When the (11$\bar{2}$0) surface plane of NbZrN$_2$ (P$\bar{6}$m2, hexagonal) (slab thickness = 6.1 Å) is calculated with GGA-PBEsol, the mean NN distance is 2.089 Å, the height difference between the highest and lowest nuclei in the film is 4.553 Å and the shortest nearest-neighbor distance is 2.001 Å. When Te5Se (C2) is calculated with PET-OMat-S+D3(BJ) (machine-learned potential), the ΔE$_{mix}$ vs. P3121 Se and P3121 Te is -8.606 meV per atom. We ran PET-OMat-S (machine-learned potential) on the (001) surface plane of C49 TiSi$_2$ (slab thickness = 5.3 Å) and found that its surface energy per unit area is 1.72 J m⁻². We ran GGA-PBE on the (11$\bar{2}$0) surface plane of GaAgO$_2$ (P3m1, trigonal) (slab thickness = 6.4 Å) (remark: doubtful: the cells may differ in a second way, such as a distortion that only some of them made, so their differences needn't come from the stated change) and found that its mean NN distance is 1.956 Å, its height difference between the highest and lowest nuclei in the film is 5.425 Å and its shortest nearest-neighbor distance is 1.791 Å. We ran GGA-PBEsol on the (010) surface of BaGa2As2 (P21/c) (9.9 Å film) and found that its surface energy per unit area is 0.83 J m⁻². We ran PBEsol0 on a Tl atom occupying a Pb lattice site (site 3 of 3) in Pb$_3$MgO$_4$ (P4mm, tetragonal) (1 out of 12) (remark: doubtful) and found that its net spin magnetic moment per cell is 0.250 μ_B and its maximum site-projected spin moment is 0.042 μ_B. We ran r²SCAN on an As atom occupying a Si lattice site (site 1 of 7) in ordered Ge$_{0.125}$Si$_{0.875}$ (Pm, monoclinic) (1 out of 28) and found that its lattice parameter a is 6.360 Å, its cell length b is 3.852 Å, its unit-cell parameter c is 6.699 Å, its average distance from the impurity site to the 4 nearest atoms is 2.449 Å and its volume change per atom is 0.397 %. When the (10-10) surface of SnC (P63mc) (6.2 Å film, hydrogen-capped) is calculated with HSEsol, the calculated band gap is 3.10 eV. We ran vdW-DF2 on the (010) surface of Pb2O3 (Cmcm) (11.1 Å film) and found that its electron affinity is 4.18 eV. We ran GGA-PBE on SiC7 (P-43m) and found that its maximum zone-centre phonon frequency ω$_{max}$ of the modelled cell is 1215 cm-1 and its ΔE$_{mix}$ vs. Fd$\bar{3}$m Si and Fd$\bar{3}$m C is 415.8 meV per atom. We ran AM05 on Mo$_2$W$_2$Nb (Fmm2, orthorhombic) and found that its calculated band gap is 0.00 eV. We ran HSEsol on the (11$\bar{2}$0) surface plane of SnMgSSe (R3m, rhombohedral) (slab thickness = 3.9 Å) and found that its calculated smallest valence-to-conduction band gap at the same k-point is 3.217 eV. We ran LDA (VWN) on delta3-MoN and found that its DOS within ~0.4 eV of E$_F$ is 0.403 states/eV per atom. When ordered Sn$_{0.5}$Ge$_{0.5}$Se (Pmc2$_1$, orthorhombic) is calculated with PBE0@PBE, the calculated smallest valence-to-conduction band gap at the same k-point is 2.073 eV. When the (11$\bar{2}$0) surface plane of RuMo (P$\bar{6}$m2, hexagonal) (slab thickness = 9.6 Å) is calculated with GGA-PBEsol, the vacuum work function is 4.35 eV. When the (10$\bar{1}$0) surface plane of Al$_2$Cu$_3$Co$_3$ (R$\bar{3}$m, rhombohedral) (slab thickness = 4.7 Å) is calculated with GGA-PBE, the DOS within ~0.2 eV of E$_F$ is 0.758 states/eV per atom, the degree of spin polarisation around E$_F$ is -44.12 % and the maximum site-projected spin moment is 1.373 μ_B. When a (0001) film of Ag (about 7 Å thick, with In for the outermost Ag) is calculated with PBEsol+D3(BJ) (remark: doubtful), the DOS within ~0.2 eV of E$_F$ is 0.298 states/eV per atom. We ran GGA-PBE on the (100) surface plane of NiPdGeSi (Pmn2$_1$, orthorhombic) (slab thickness = 5.0 Å) and found that its vacuum work function is 4.46 eV. When a thin (110)-oriented layer of BPC$_2$ (approximately 11 Å in thickness, {112}-oriented in the parent tetragonal frame, aluminum in place of the outermost boron) is calculated with LDA, the DOS within ~0.2 eV of E$_F$ is 0.131 states/eV per atom. When a nanosheet of Sn$_3$S$_4$Se$_2$ is calculated with HSE06@PBE (remark: doubtful), the electron affinity is 4.70 eV. When a thin (001)-oriented layer of FeSb$_2$ (~8 Å thick, outermost Fe replaced by Cr) is calculated with AM05, the magnetic moment per atom is 0.74 μB/atom. We ran GGA-PBEsol on In$_{2}$AlGaAs$_{3}$Sb (#6) (remark: doubtful) and found that its G$_H$ is 28.19 GPa, its isotropic Young's modulus in the Voigt–Reuss–Hill (VRH) scheme is 72.57 GPa, its ν$_{VRH}$ is 0.287, its H$_V$ (empirical estimate) is 4.256 GPa, its polycrystalline longitudinal elastic wave velocity v$_l$ is 4.253 km s⁻¹ and its polycrystalline transverse sound velocity is 2.324 km s⁻¹. When Al$_5$AsSbP$_3$ (Pm, monoclinic) is calculated with GGA-PBEsol, the formation energy per atom is -0.42 eV per atom. We ran mBJ on a Sn atom occupying a Bi lattice site in Al$_2$BiScO$_6$ (R3, rhombohedral) (1 out of 4) and found that its net spin magnetic moment per cell is 1 μ_B and its maximum site-projected spin moment is 0.441 μ_B.